First-principles data

o-hafnium oxide (Pca21, No. 29), native O interstitial, charge +1, spin 1/2, about C1 symmetry, nucleus: O with 4 Hf at 2.13 to 2.30 Å, 2.54 Å from the atom with the most spin | DD-PBE0 on HSE06 geometries (remark: this charge is never the stable one; the electron may be partly the host's own) | isotropic hyperfine parameter a for ¹⁷O -3.54 MHz | ¹⁷O anisotropic HFCC A_aniso (A∥ = A_iso + 2A_aniso) -2.91 MHz | oxygen-17 quadrupole coupling constant (QCC) -1.27 MHz | integrated spin magnetization in the atom's Voronoi volume 0.015 electrons
α-quartz silica (P3221, No. 154), complex formed by F on the O site and P on the Si site, charge -1, spin 1/2, about C1 symmetry, nucleus: O with 2 Si at 1.60 to 1.67 Å, 3.69 Å from the atom with the most spin | r2SCAN on HSE06 geometries (remark: this charge is never the stable one; in a test radical the isotropic part was over 25% off the all-electron value) | isotropic hyperfine parameter a for ¹⁷O -26.0 MHz | ¹⁷O anisotropic HFCC A_aniso (A∥ = A_iso + 2A_aniso) -5.30 MHz
alpha-alumina, N in an interstitial position, charge +1, spin 1, about C1 symmetry, nucleus: O with 4 Al at 1.89 to 1.99 Å, 2.47 Å from the atom with the most spin | DD-PBE0 on HSE06 geometries (remark: a lower, rearranged state exists; the ground state is unsure) | isotropic hyperfine parameter a for ¹⁷O -10.3 MHz | ¹⁷O anisotropic HFCC A_aniso (A∥ = A_iso + 2A_aniso) -3.27 MHz | oxygen-17 quadrupole coupling constant (QCC) 2.54 MHz | integrated spin magnetization in the atom's Voronoi volume 0.035 electrons